Simulation summary

NaCaClBr2 (Cmcm), (100) surface, 4.1 Å film; r²SCAN; surface energy per unit area: 0.3 J m-2